AlB2-type NbB2 [P6/mmm], +0.5% uniaxial strain along [0001] | r²SCAN | electronic DOS in a window of about ±0.2 eV centered on the Fermi energy 0.330 states/eV per atom | ⟨vF⟩ 8.529 10⁵ m/s | direction-averaged ωp 8.678 eV | Drude ħω_p (ab-plane component) 8.605 eV | c-axis Drude plasma frequency 8.822 eV | ρ0λ averaged over transport directions 6.005 10⁻¹⁶ Ω m²